DFT results

Task: estimate the RPBE result for nitrogen at a Σ7 (321)[-111] symmetrical tilt grain boundary in face-centered cubic copper (1.05 solute atoms per nm²) (remark: the same calculation in r2SCAN missed its lab check).
Answer: ΔE_seg of the lowest-energy segregation site vs. the most stable bulk Cu site (negative = favourable) -0.46 eV